Computed values

Nd2NiO4 (space group No. 138) by r²SCAN+U → highest phonon frequency 706 cm-1, mean phonon frequency 291 cm-1, Debye temperature of the mean phonon frequency 559 K, widest phonon gap 18 cm-1, zero point energy 54.2 meV/atom, isochoric specific heat at 298 K 0.352 J/(g K)